DFT results

With r²SCAN+rVV10, we obtain for GaAl₂P₃ (#156) a formation energy of -0.66 eV per atom. With HSEsol, we obtain for ordered ZnTe₀.₅Se₀.₅ (#115) a theoretical min. direct gap of 1.88 eV, a theoretical energy gap including spin-orbit interaction of 1.62 eV, a calculated density of 5.59 g/cm^3 and a formation energy with respect to competing phases of 25 meV per atom. Experiment gives ZnTe0.5Se0.5 (alloy, F-43m) a band gap of 2.3 eV. With r²SCAN+rVV10, we obtain for Ag₂MgSiS₄ (#7) a mean atomic volume of 21.4 Å³/atom. Calculations on CaAc₂Ge₂ (#127) with r²SCAN+rVV10 yield a formation energy of -0.85 eV per atom.